Computed values

Within PBEsol on HSE06 geometries, an N vacancy (charge 0; spin moment 1 μB; 1.3 Å into the GaN from the interface at the Ga face (0001) of GaN; nearest its centre are O at 0.2 Å, Ga at 2.0 Å and Ga at 2.0 Å) in a stack of SiO2 on the polar faces of GaN (remark: atoms' shifts narrowly missed their lab check; one small model of the interface; atoms move off their sites) is found to have an initial-state ΔBE(N 1s) due to the defect (single atom, lower ΔBE of 2 site types 3.1 Å from defect center) of -0.16 eV, a defect-induced chemical shift of the nitrogen 1s binding energy (initial state, one atom, higher-valued of 2 environments at 3.1 Å from the defect centre) of 0.17 eV, a defect-induced N 1s XPS binding energy shift in the initial-state approximation, averaged over the 3 atoms forming the lower-valued of 2 sets located 3.2 Å from the center of the defect of 0.10 eV, a defect-induced initial-state N 1s binding-energy shift averaged over 2 atoms 3.2 Å from the defect center (higher-valued of 2 site types at that distance) of 0.15 eV, a defect-induced O 1s core-level binding-energy shift without final-state effects, for an individual atom 3.2 Å from the defect centre of 0.18 eV and an initial-state ΔBE(N 1s) due to the defect (single atom, lower ΔBE of 2 site types 3.3 Å from defect center) of -0.25 eV.